Calculated properties

| Crystal | Symmetry | System | Theory | Remark | Result |
|---|---|---|---|---|---|
| LaMg₆Ga₂ | P4/mmm | Se at an interstitial site | r2SCAN meta-GGA | - | interstitial selenium binding energy 1.04 eV; relaxation volume of one Se interstitial 29.5 Å3; change in total cell magnetisation on addition of one selenium atom 0.00 μB |
| Nb5Ge | Cmmm | interstitial Se | r2SCAN meta-GGA | with the framework broken | interstitial selenium binding energy -1.68 eV |
| Mg2Cd2TeSe3 | C2 | interstitial Se | r2SCAN+rVV10 | - | interstitial selenium binding energy -1.02 eV; relaxation volume of one Se interstitial 21.4 Å3; change in total cell magnetisation on addition of one selenium atom 0.00 μB |
| Gd₃Y₁₃O₂₄ | P1 | Se at an interstitial site | r2SCAN meta-GGA | - | interstitial selenium binding energy -3.76 eV; relaxation volume of one Se interstitial 22.7 Å3; change in total cell magnetisation on addition of one selenium atom 0.00 μB |
| Pb₂ZrTiO₆ | P4mm | Se at an interstitial site | r2SCAN meta-GGA | - | interstitial selenium binding energy -3.62 eV; relaxation volume of one Se interstitial 22.0 Å3; change in total cell magnetisation on addition of one selenium atom 0.00 μB |
| GaSi₃C₃N | Pm | Se at an interstitial site | r2SCAN meta-GGA | with the framework broken | interstitial selenium binding energy -8.72 eV |
| Na2SrMnV2O8 | P21/c | interstitial Se | r2SCAN+U | - | interstitial selenium binding energy -2.69 eV; relaxation volume of one Se interstitial 33.3 Å3; change in total cell magnetisation on addition of one selenium atom 0.00 μB |
| Ti4TaN4 | I4/m | interstitial Se | r2SCAN meta-GGA | - | interstitial selenium binding energy -2.56 eV; relaxation volume of one Se interstitial 15.2 Å3; change in total cell magnetisation on addition of one selenium atom 0.00 μB |
| Ni₅B₂ | C2/c | Se at an interstitial site | r2SCAN meta-GGA | with the framework broken | interstitial selenium binding energy -2.23 eV |
| Ba₂FeUO₆ | Fm3̄m | Se at an interstitial site | r2SCAN+U | with one O atom pushed out of its site | interstitial selenium binding energy -4.58 eV; relaxation volume of one Se interstitial 29.8 Å3 |
| SrBiO3 | P21/c | interstitial Se | r2SCAN meta-GGA | with the framework broken | interstitial selenium binding energy -1.87 eV |